DFT results

crystal; case; functional; remark; energy of the proposed path's top less that on the clean surface, both relative to the gas [eV]
dissociation of adsorbed BH3 into BH2* and H* on Ir(111) bearing 1.9 hexafluoroacetylacetonate per nm²; 1.61 nm² cell, hfac: hexafluoroacetylacetonate; r2SCAN+rVV10//rev-vdW-DF2; "the same calculation in rev-vdW-DF2 missed its lab check on clean surfaces' barriers; no saddle was found on the path; the clean surface's cell may differ in width; the clean surface's value is doubtful"; 0.26
reaction Cu(Me-amd)* → Cu(CH3NC(CH3)NCH2)* + H* on Al-terminated θ-CuAl2(001) precovered with 15.7 Al per nm²; 1.46 nm² cell, Me-amd: N,N'-dimethylacetamidinate; r2SCAN+rVV10//rev-vdW-DF2; "the same calculation in rev-vdW-DF2 missed its lab check on clean surfaces' barriers; the surface itself rearranges; the clean surface was searched harder than the layer; no saddle was found on the path; the clean surface's value is doubtful"; 0.37
the reaction MoCl5* → MoCl4* + Cl* on Mo(321) precovered with 7.2 Cl per nm²; 1.11 nm² cell; RPBE//rev-vdW-DF2; "the barrier may be too high, as the path starts above the reactants' lowest state; the layer rearranges into a higher form than its reference, and a lower one may exist; no saddle was found on the path; the clean surface's value is doubtful"; 5.76
the reaction RuCl4* → RuCl3* + Cl* on Ru/Si-terminated CsCl-type RuSi(110) precovered with 14.4 Si per nm²; 0.97 nm² cell; rev-vdW-DF2; "this method missed its lab check on clean surfaces' barriers; no saddle was found on the path; further bonds break past the saddle; it binds differently on the clean surface"; 2.92